compound & system & functional & remark & shortest bond length Al-Al [Å] & longest bond length Al-Al [Å] & bond length Al-F (to the adsorbate) [Å] \\
\hline
bare (111)-oriented aluminum surface & surface Al atom (bonded to 6 Al, and to F of the adsorbate; 0.4 Å above the adsorbate-free surface's top heavy atom; one of 2 alike) beside the adsorbed product of the step MoF6 → MoF5* + F*, adsorption density 0.91 nm⁻² & r²SCAN+rVV10 & the product may have lower forms & 2.81 & 2.94 & 1.82 \\